With MACE-MPA-0 (machine-learned potential), we obtain for Zr₄NbCN₄ (space group R3m) (remark: without LO-TO splitting) a top optical phonon of 544 cm⁻¹.
Calculations on Y₃PdNiCuAl₃ (space group P6̄) with GGA-PBEsol (remark: without LO-TO splitting) yield a top optical phonon of 288 cm⁻¹.
With SevenNet-l3i5+D3(BJ) (machine-learned potential), we obtain for Na5FCl4 (space group I4/mmm) (remark: without LO-TO splitting) a top optical phonon of 245 cm⁻¹.
Calculations on Mg₆TiSe₈ (magnesium titanium selenide) (space group Fm3̄m) with PBEsol+U (remark: without LO-TO splitting) yield a top optical phonon of 326 cm⁻¹.
With r2SCAN+D3(BJ), we obtain for C₁₀H₄Br₂N₄S₄ (space group P2₁/c) (P = 4 GPa) (remark: without LO-TO splitting) a top optical phonon of 3277 cm⁻¹.
Calculations on intermetallic Fe₁₄CoPt (space group I4/mmm) with MACE-MPA-0 (machine-learned potential) (remark: without LO-TO splitting) yield a top optical phonon of 268 cm⁻¹.
With PET-OMat-S (machine-learned potential), we obtain for intermetallic MgAu₂In (space group Fm3̄m) (remark: without LO-TO splitting) a top optical phonon of 183 cm⁻¹.
Calculations on Sc2V3Fe (space group P63/mmc) with GGA-PBEsol (remark: without LO-TO splitting) yield a top optical phonon of 297 cm⁻¹.